Computed values

Q: What does RPBE//r2SCAN+rVV10 give for the reaction SiH2Cl2(g) → SiHCl2* + H* (dissociative adsorption) at two neighbouring rebonded atoms at a step's foot (bare Si and bare Si) on bare Si(001)-(2×1) surface with rebonded SB steps (slab model with a 4.73 nm² lateral cell) (remark: r2SCAN+rVV10 missed its lab check on barriers; the steps were kept buckled, though a level form with spins is lower in some methods)?
A: The barrier height referenced to the adsorbed state is 0.08 eV, the transition-state energy relative to the separated reactants is 0.24 eV and the effective energy barrier (largest climb from any state to any later state on the path) is 0.24 eV.

Q: What does HISS give for a vacancy on the Ga sublattice in CuAu-type In0.5Ga0.5As (overall spin moment 1 μB when the defect charge is -2, 0 μB when it is -3) (remark: such barriers missed their lab check, and real ones can be far lower)?
A: The classical electron trapping barrier from configuration-coordinate potential energy curves, defect charge -2 before capture is 0.03 eV, the electron capture barrier from Marcus theory (initial charge state -2) is 0.02 eV and the Marcus hole-capture barrier, q = -3 is 0.16 eV.

Task: estimate the r2SCAN+rVV10 result for polar orthorhombic (Pca21) Hf0.5Zr0.5O2 with Sc on 12.5% of the cation sites and compensating vacancies on 3.12% of the O sites ((111) epitaxial film, 0% biaxial strain, alloy modeled by one Hf14Zr14Sc4O62 SQS) (remark: not checked against measurements).
Answer: a 5.214 Å, unit-cell edge b 5.048 Å and c lattice parameter 5.089 Å

Task: estimate the RPBE result for cubic Al3 Li1 (Pm-3m, no. 221) (remark: not checked against measurements).
Answer: Schottky formation energy per f.u. (isolated vacancies) 3.16 eV, antisite defect pair formation energy in the dilute limit, without binding energy 0.49 eV, Al Frenkel defect formation energy per pair, non-interacting limit 3.10 eV and Li Frenkel defect formation energy per pair, non-interacting limit 2.53 eV